| formula | case | functional | computed VBM–CBM gap [eV] |
|---|---|---|---|
| Nb8TaTi2 | film with its surfaces parallel to the (001) planes, ~12 Å thick, indexed on the ordered crystal's axes, outermost Nb replaced by Sc | DFT-HSE06 | 0.00 |